{"compound": "BrCl2Cs3IK", "space_group": "P4/mmm", "system": "+1.5% shear strain between [001] and [100]", "method": "DFT (LDA)", "conduction-band effective mass [m_e]": 0.44}
{"compound": "OSeTlY", "space_group": "Pmm2", "system": "+1.6% biaxial strain in the (010) plane, other dimensions held", "method": "DFT (PBE)", "conduction-band effective mass [m_e]": 0.48}
{"compound": "HfGeO4", "space_group": "Cmmm", "system": "+2% biaxial strain in the (001) plane", "method": "LAK", "conduction-band effective mass [m_e]": 0.37}
{"compound": "Al3BN6Y2", "space_group": "Cm", "system": "at 6 GPa", "method": "DFT (r2SCAN)", "conduction-band effective mass [m_e]": 1.30}
{"compound": "Cd4SSeTe2", "space_group": "P-42m", "method": "DFT (r2SCAN)", "conduction-band effective mass [m_e]": 0.10}
{"compound": "InSbSe3", "space_group": "R3m", "system": "+0.75% biaxial strain in the (0001) plane", "method": "rVV10", "conduction-band effective mass [m_e]": 0.28}
{"compound": "Ca3HgO4", "space_group": "P4/mmm", "method": "r²SCAN+rVV10", "conduction-band effective mass [m_e]": 0.35}
{"compound": "cubic Ba2BiO6Ta", "system": "-1.5% uniaxial strain along [001]", "method": "DFT (PBEsol)", "conduction-band effective mass [m_e]": 0.67}
{"compound": "C2HfO8Ti", "space_group": "I-4m2", "system": "at 1.5 GPa", "method": "DFT (PBEsol)", "remark": "doubtful", "conduction-band effective mass [m_e]": 3.53}
{"compound": "MoS4W", "space_group": "P-6m2", "system": "+1.5% biaxial strain in the (0001) plane, other dimensions held", "method": "PBE+D3(BJ)", "conduction-band effective mass [m_e]": 0.64}
{"compound": "AgCu5I6", "space_group": "Pm", "system": "+1.5% uniaxial strain along [010]", "method": "PBE+D3+SOC", "conduction-band effective mass [m_e]": 0.16}
{"compound": "Pb5STe4", "space_group": "I4/mmm", "method": "DFT (PBE)", "conduction-band effective mass [m_e]": 0.19}
{"compound": "Al2AsP", "space_group": "P3m1", "system": "+1.2% shear strain between [0001] and [1-100]", "method": "PBEsol+D3(BJ)-ATM", "remark": "doubtful", "conduction-band effective mass [m_e]": 0.35}
{"compound": "Al2B3GaN6", "space_group": "P-6m2", "method": "r²SCAN+D3(BJ)", "conduction-band effective mass [m_e]": 0.87}
{"compound": "Na3O4Sb", "space_group": "P-43n", "system": "+2% biaxial strain in the (111) plane", "method": "DFT (PBEsol)", "conduction-band effective mass [m_e]": 0.40}
{"compound": "Pb2SSe", "system": "two-dimensional crystal", "method": "DFT (PBEsol)", "remark": "doubtful", "conduction-band effective mass [m_e]": 0.13}
{"compound": "Mo2SSe3", "space_group": "Pmn21", "system": "-0.8% biaxial strain in the (001) plane", "method": "GFN1-xTB (tight binding)", "remark": "doubtful: it relaxed to a cell whose proportions differ from the given one's by over 8%", "conduction-band effective mass [m_e]": 1.09}
{"compound": "Na2NbO6Ta", "space_group": "P4/mmm", "method": "DFT (LDA)", "remark": "doubtful", "conduction-band effective mass [m_e]": 0.38}
{"compound": "KO6Sn2Y", "space_group": "Amm2", "method": "DFT (r2SCAN)", "remark": "doubtful", "conduction-band effective mass [m_e]": 0.25}
{"compound": "Ba2NbO6Sc", "space_group": "Amm2", "system": "on the lattice of ScPb2NbO6", "method": "DFT (r2SCAN)", "remark": "doubtful", "conduction-band effective mass [m_e]": 1.85}
{"compound": "LiAuI4", "space_group": "P21/c", "system": "+0.5% biaxial strain in the (001) plane", "method": "DFT (LDA)", "conduction-band effective mass [m_e]": 0.52}
{"compound": "LaCuHf2O6", "space_group": "P4/mmm", "method": "revPBE", "conduction-band effective mass [m_e]": 0.44}
{"compound": "Ge3N8Si3", "space_group": "R3", "method": "revPBE+D3(BJ)", "conduction-band effective mass [m_e]": 0.36}
{"compound": "Cl8Hf3Na2", "space_group": "R3m", "system": "+1.5% biaxial strain in the (11-20) plane", "method": "DFT (r2SCAN)", "remark": "doubtful", "conduction-band effective mass [m_e]": 1.24}